## initially bare monoclinic HfO2(-111), then modified (O replaced by 2 Br: 3.1 per nm²), recoil ejection of Hf from the surface, kick along the outward normal to the Hf atom, which has 5 Hf-O and 2 Hf-Br bonds to the surface and lies 2.43 Å below the highest atom, 1.31 nm² cell at 0 K, one trajectory after a recoil of 18.24 eV
r2SCAN molecular dynamics results
remark: may be off, as the trajectory didn't conserve energy well
angle of its flight from the normal (as the HfBr2O comes clear): 15 degrees
kinetic energy of its lateral motion (as the HfBr2O comes clear): 0.13 eV
kinetic energy of its rotation and vibration (as the HfBr2O comes clear): 1.81 eV
kinetic energy of the slab (as the HfBr2O comes clear): 1.92 eV
largest displacement in the slab (as the HfBr2O comes clear): 0.75 Å